Computed values

With r2SCAN, we obtain for Na₂Tl(CO₃)(PO₄) (P2₁/m, No. 11) an electron band mass of 0.77 m_e.
Calculations on Na₂SmAcTe₄ (P2/m, No. 10) with r²SCAN+rVV10 yield an electron band mass of 0.50 m_e.
Calculations on Rb₃P (P6₃/mmc, No. 194) with r²SCAN+rVV10 yield an electron band mass of 0.18 m_e.
Calculations on ordered Ba₀.₂₅Sr₀.₇₅O (Cmmm, No. 65) with r2SCAN yield an electron band mass of 0.56 m_e.
With r2SCAN, we obtain for SrCu₄TiO(PO₄)₄ (P42₁2, No. 90) an electron band mass of 12.00 m_e.
With r²SCAN+rVV10, we obtain for K₃Bi₃SnS₈ (R3̄m, No. 166) an electron band mass of 0.54 m_e.
With r²SCAN+rVV10, we obtain for Ca₃LaBi₃ (P2₁3, No. 198) an electron band mass of 2.30 m_e.
Calculations on Fr₂CaAt₄ (I4/mmm, No. 139) with r²SCAN+rVV10 yield an electron band mass of 0.26 m_e.